Simulation summary

* monoclinic BeTe2Zn (#8): DFT-HSE06 (remark: doubtful: it includes the strain energy of another functional's geometry) ΔE vs. Pna21 order 28.02 meV atom⁻¹